Calculated properties

formula & space group & case & theory & remark & result \\
\hline
CdZn$_3$SO$_3$ & Pm & +1.5% biaxial strain parallel to (001) & PBEsol & - & strain energy 2.331 meV atom⁻¹; direction-averaged in-plane stress σ$_{ip}$ (positive for tension) 1.649 GPa \\
ZrNbN$_2$ & P$\bar{6}$m2 & +3% strain applied along the [11$\bar{2}$0] axis & PET-OMat-S (machine-learned potential) & - & strain energy 12.46 meV atom⁻¹; uniaxial stress (+ tensile, − compressive) 11.54 GPa \\
ordered Sn$_{0.5}$Ge$_{0.5}$O$_2$ & I4$_1$md & +3% biaxial strain parallel to (001) & PET-MAD-S 1.6 (machine-learned potential) & - & strain energy 18.14 meV atom⁻¹; direction-averaged in-plane stress σ$_{ip}$ (positive for tension) 8.437 GPa \\
trigonal Te & - & +1.5% strain applied along the [1$\bar{1}$00] axis & r²SCAN+D3(BJ) & - & strain energy 0.218 meV atom⁻¹; uniaxial stress (+ tensile, − compressive) 0.273 GPa \\
TiCoNi$_2$Al$_2$ & Amm2 & -0.8% strain applied along the [010] axis & EAM (force field) & doubtful: it relaxed to a cell whose proportions differ from the given one's by over 8% & strain energy 0.169 meV atom⁻¹; uniaxial stress (+ tensile, − compressive) -0.511 GPa \\
rutile GeO$_2$ & - & +2% biaxial strain parallel to (001) & CHGNet 0.3.0 (machine-learned potential) & - & strain energy 6.070 meV atom⁻¹; direction-averaged in-plane stress σ$_{ip}$ (positive for tension) 4.731 GPa \\
Rb2PdCl4 & P4/mmm & +1.6% biaxial strain in the (001) plane & PET-MAD-S 1.6 (machine-learned potential) & - & strain energy 1.324 meV atom⁻¹; direction-averaged in-plane stress σ$_{ip}$ (positive for tension) 0.383 GPa \\
CuAl$_7$ & C2/m & -3.6% biaxial strain parallel to (001) & EAM (force field) & - & strain energy 33.81 meV atom⁻¹; direction-averaged in-plane stress σ$_{ip}$ (positive for tension) -10.21 GPa \\
CdMnO$_2$ & C2/m & uniaxially strained by +1.6% along [100], zero transverse strain & PET-OMat-S (machine-learned potential) & doubtful & strain energy 1.952 meV atom⁻¹; uniaxial stress (+ tensile, − compressive) 3.137 GPa \\
Ca$_3$Mn$_2$O$_7$ & Cmcm & uniaxially strained by -3.6% along [001], zero transverse strain & MACE-MPA-0+D3(BJ) (machine-learned potential) & - & strain energy 11.81 meV atom⁻¹; uniaxial stress (+ tensile, − compressive) -9.767 GPa \\
CSi$_7$ & R3 & under biaxial strain of +1.6% in the (0001) plane, other dimensions fixed & PET-MAD-S 1.6 (machine-learned potential) & - & strain energy 5.770 meV atom⁻¹; direction-averaged in-plane stress σ$_{ip}$ (positive for tension) 3.541 GPa \\
wurtzite BAs & P63mc & +1.2% biaxial strain in the (0001) plane & PBE & - & strain energy 4.369 meV atom⁻¹; direction-averaged in-plane stress σ$_{ip}$ (positive for tension) 4.065 GPa \\
2H-WSe$_2$ & - & +1% biaxial strain parallel to (0001) & LDA & - & strain energy 2.898 meV atom⁻¹; direction-averaged in-plane stress σ$_{ip}$ (positive for tension) 2.366 GPa \\
ordered Si$_{0.5}$Ge$_{0.5}$ & R$\bar{3}$m & +1.5% strain applied along the [0001] axis & GFN1-xTB (tight binding) & - & strain energy 1.917 meV atom⁻¹; uniaxial stress (+ tensile, − compressive) 1.722 GPa \\
B2 MnNi & - & +2.4% biaxial strain parallel to (110) & PET-OMat-S (machine-learned potential) & not the ground state & strain energy 11.33 meV atom⁻¹; direction-averaged in-plane stress σ$_{ip}$ (positive for tension) 5.869 GPa \\
KCu$_3$MnS$_4$ & P$\bar{4}$3m & +0.75% biaxial strain parallel to (001) & MACE-MPA-0 (machine-learned potential) & - & strain energy 0.293 meV atom⁻¹; direction-averaged in-plane stress σ$_{ip}$ (positive for tension) 0.298 GPa \\
Bi4O4TeSe & Cmmm & +2% uniaxial strain along [010], other dimensions held & MACE-MPA-0 (machine-learned potential) & - & strain energy 2.632 meV atom⁻¹; uniaxial stress (+ tensile, − compressive) 2.076 GPa \\
open-framework Si (Si24) & Cmcm & -3.6% uniaxial strain along [010], other dimensions held & Tersoff (force field) & - & strain energy 14.43 meV atom⁻¹; uniaxial stress (+ tensile, − compressive) -5.927 GPa \\
In$_5$PAs$_2$Sb$_2$ & R3m & under biaxial strain of +3% in the (0001) plane, other dimensions fixed & PET-OMat-S (machine-learned potential) & - & strain energy 17.22 meV atom⁻¹; direction-averaged in-plane stress σ$_{ip}$ (positive for tension) 2.705 GPa \\
Ti6GaPb & P-6m2 & +3% uniaxial strain along [11-20], other dimensions held & PBE & - & strain energy 6.775 meV atom⁻¹; uniaxial stress (+ tensile, − compressive) 3.953 GPa \\
GaB$_4$N$_3$P$_2$ & R3m & +2% biaxial strain parallel to (0001) & PET-OMAD-S (machine-learned potential) & - & strain energy 9.637 meV atom⁻¹; direction-averaged in-plane stress σ$_{ip}$ (positive for tension) 8.121 GPa \\
SnGeS3Se & P1 & -1.5% biaxial strain in the (001) plane & rSCAN & - & strain energy 0.474 meV atom⁻¹; direction-averaged in-plane stress σ$_{ip}$ (positive for tension) -0.164 GPa \\
Ta$_2$Nb$_2$VMoN$_6$ & P$\bar{6}$ & +3% strain applied along the [0001] axis & PBEsol & - & strain energy 15.55 meV atom⁻¹; uniaxial stress (+ tensile, − compressive) 15.19 GPa \\
YGaN2 & P3m1 & -2.4% biaxial strain in the (0001) plane & PET-OMat-S (machine-learned potential) & - & strain energy 9.522 meV atom⁻¹; direction-averaged in-plane stress σ$_{ip}$ (positive for tension) -4.361 GPa \\